First-principles data

formula; space group; case; functional; remark; net atomic charge of Si from Bader analysis, defect charge state +4 [e]
MgAl2O4 spinel; Fd-3m; interstitial Si; r2SCAN meta-GGA; the guest may have taken a host atom's site; 3.32